ordered HfTaIn$_{0.5}$Ga$_{0.5}$ (space group P2/c) (2 + 2 superlattice) was studied in r2SCAN, where its calculated energy gap equals 0.0 eV. In the lab, CdS (hexagonal, P63mc) shows a band gap of 2.42 eV. Within r2SCAN, rock-salt CdS (space group Fm$\bar{3}$m) is found to have a calculated energy gap of 0.7 eV. ZrNbC (space group P3m1) (3 + 3 superlattice) was studied in PBEsol+SOC, where its calculated energy gap equals 0.0 eV. Within r2SCAN, ordered TlKSe$_{0.5}$S$_{0.5}$ (space group P2$_1$/c) (2 + 2 superlattice) is found to have a calculated energy gap of 1.5 eV. Within HSE06+D3(BJ), ordered Hf$_{0.5}$Zr$_{0.5}$SnS$_4$ (space group P2$_1$/m) (2 + 2 superlattice) is found to have a calculated energy gap of 0.9 eV. Within HSE06, NbVCr4 (space group F-43m) (1 + 1 superlattice) is found to have a calculated energy gap of 0.0 eV. Within HSE06, W$_2$CoNi (space group I4/mmm) is found to have a calculated energy gap of 0.0 eV. Within HSE06, NbAsP (space group P2/m) (1 + 1 superlattice) is found to have a calculated energy gap of 0.0 eV. A two-dimensional (2D) nanosheet of CrSCl was studied in HISS, where its calculated energy gap equals 3.9 eV. InBiSe$_2$ (space group R$\bar{3}$m) was studied in N12, where its calculated energy gap equals 0.0 eV. SiGeO4 (space group P2221) (4 + 4 superlattice) was studied in r2SCANh, where its calculated energy gap equals 5.7 eV. Ti2AgAu (space group P2/m) (4 + 4 superlattice) was studied in PBEsol, where its calculated energy gap equals 0.0 eV.